DFT results

W2GeSi3 in P21/m, neutral W vacancy (next to 2 Ge and 8 Si), 24-atom cell / TM / electronic DOS in a window of about ±0.4 eV centered on the Fermi energy 0.154 states/eV per atom
InGaAlSb₃ in Cm, neutral antisite gallium on the indium sublattice, cell size N_atoms = 36 / evGW0@PBEsol / calculated widest band gap in the vicinity of the Fermi level 0.845 eV / calculated highest occupied to lowest unoccupied eigenvalue gap 0.845 eV